First-principles data

Crystal  Symmetry  Case  Functional  Remark  Result
La3 O7 W1(001) surface  P21/m  terminated by a half layer of O, with O beneath, from the bulk band edges  DFT-HSE06  -  EA 2.27 eV
Ni2 Pt1(001) surface  C2/m  terminated by a half layer of Ni, with Pt beneath  DFT-r2SCAN  -  sphere-integrated magnetisation of the outermost nickel atoms 1.01 μB; sphere-integrated magnetisation of the outermost platinum atoms 0.39 μB
Mo5 Ta3(011) surface  Immm  terminated by a half layer of Ta, with Mo, Mo, Ta, Mo and Ta beneath  DFT-r2SCAN  -  workfunction 4.21 eV
NdFe4Sb12 skutterudite(110) surface  -  terminated by a half layer of Sb, with Fe2Sb2 beneath and, on the other side, terminated by a half layer of Sb, with Sb beneath  DFT-r2SCAN  -  averaged surface energy E_surf 0.81 J/m²; average of the principal surface stresses (mean of both faces, tension positive) 0.1 N/m
Mn1 Ru1 Se2  P-4m2  -  r²SCAN+rVV10  -  shortest Mn–Se bond length 2.45 Å; shortest Ru–Se bond length 2.45 Å
CsOH·3H2O  P21/c  K atom occupying a Cs lattice site (K(Cs)), in the growth that favours it most  r²SCAN+rVV10 with HSE06 band edges  -  ΔEf(q = +1) with the Fermi energy at the VBM -1.63 eV; ΔEf(q = 0) with the Fermi energy at the VBM 0.26 eV; ΔEf(q = -1) with the Fermi energy at the VBM 7.33 eV
C8H6FKO3  P21/c  -  r²SCAN+rVV10  -  calculated energy band gap of an isolated layer 3.86 eV
stannite CuZn2GaSe4  I-42m  Li on Zn's site, in the growth that favours it most  r²SCAN with HSE06 band edges  -  ΔEf(q = 0) with the Fermi energy at the VBM 0.88 eV; ΔEf(q = -1) with the Fermi energy at the VBM 0.94 eV
Mg3BN3 (magnesium boron nitride)  P4/mmm  N vacancy (V(N)), site 1c at 0.5 0.5 0  r²SCAN with HSE06 band edges  further charges may be stable  number of unpaired spins in charge state +3 0.00; number of unpaired spins in charge state +2 1; number of unpaired spins in charge state +1 0.00
Au1 La2 Pd3 Sn2(0001) surface  P3m1  terminated by a half layer of Au, with La beneath  DFT-r2SCAN  -  workfunction 3.14 eV
Al4B6O15  R3  B vacancy, site 9b at 0.18 0.04 0.31  r²SCAN with HSE06 band edges  -  ε(+2/+1) − Ev 0.42 eV; Ec − ε(+2/+1) 7.34 eV; ε(+1/0) − Ev 2.21 eV; Ec − ε(+1/0) 5.55 eV; ε(0/-1) − Ev 2.52 eV; Ec − ε(0/-1) 5.24 eV
Ga2 In1 Mg2(210) surface  P4/mbm  terminated by a half layer of In, with Ga beneath  DFT-r2SCAN  -  mean tensile surface stress (τ11 + τ22)/2 0.9 N/m
ordered BaSe0.8S0.2  Immm  Fe atom occupying a Ba lattice site (Fe(Ba)), site 4i at 0 0 0.4, in the growth that favours it most  r²SCAN+rVV10 with HSE06 band edges  -  defect formation energy E^f for a mid-gap Fermi level 1.84 eV
Cr2Ga0.25Al0.75C  P63/mmc  configurationally random alloy  DFT-r2SCAN  -  formation energy per atom -0.12 eV per atom
ordered Cd0.5Zn0.5Te(001) surface  P-4m2  terminated by a half layer of Zn, with Te beneath, from the bulk band edges  DFT-HSE06  -  EA 3.65 eV
Cu1 Ge1 La3 S7  P63  Sb atom occupying a Ge lattice site (Sb(Ge))  r²SCAN with HSE06 band edges  -  E_ZPL (hole capture, initial charge 0) 1.59 eV; Franck-Condon shift dFC for capture of a hole by a center of charge 0 0.50 eV; mean phonon energy Eph for capture of a hole by the 0 charge state 32 meV; Huang–Rhys factor S (lower bound, hole capture, q = 0) 15.5; crossing-point barrier for nonradiative multiphonon hole capture by the center in charge state 0 0.60 eV; emission maximum assuming radiative hole capture by a center of charge 0 1.09 eV
ordered Mg0.8Zn0.2Se(11-20) surface  R3m  Mg4ZnSe5-terminated, with Mg4ZnSe5 beneath, from the bulk band edges  DFT-HSE06  -  EA 3.56 eV
Ce5Tl3  I4/mcm  (211) surface, ending in Ce over Ce  DFT-r2SCAN  -  workfunction 2.79 eV
wurtzite gallium nitride  P63mc  Si–As defect pair (Si(Ga)–As(N))  DFT-r2SCAN  -  lowest obtained energy ΔE_min at 3.23 Å defect spacing and charge +1, measured from the closest-pair configuration 0.25 eV; lowest obtained energy ΔE_min at 3.73 Å defect spacing and charge +1, measured from the closest-pair configuration 0.03 eV; lowest obtained energy ΔE_min at 3.74 Å defect spacing and charge +1, measured from the closest-pair configuration -0.03 eV; lowest obtained energy ΔE_min at 4.54 Å defect spacing and charge +1, measured from the closest-pair configuration -0.15 eV
Ag1 Cd1 Cu1 Se4 Si1  I-4  Al atom occupying a Si lattice site (Al(Si)), in the growth that favours it most  r²SCAN with HSE06 band edges  -  defect formation energy E^f for a mid-gap Fermi level 0.37 eV
O12 S3 V1(01-1) surface  P-1  O-terminated, with 2 O, S, O, VO, O, O, O and S beneath  r²SCAN+rVV10  -  surface formation energy 0.15 J/m²
wurtz-kesterite Ag2ZnSiS4  -  Al atom occupying a Zn lattice site (Al(Zn))  r²SCAN with HSE06 band edges  -  ε(+1/-1) − Ev 2.74 eV; Ec − ε(+1/-1) 0.21 eV
clinopyroxene zinc metasilicate  -  H interstitial (H(i)), in the growth that favours it most  r²SCAN with HSE06 band edges  -  defect formation energy E^f for a mid-gap Fermi level 0.70 eV
sapphire (alumina)  -  vacancy–C defect pair (V(O)–C(Al))  PBE0  C_Al–v_O(+3) may not be converged; C_Al–v_O can rearrange into a lower defect  ε(+3/+1) − Ev 3.50 eV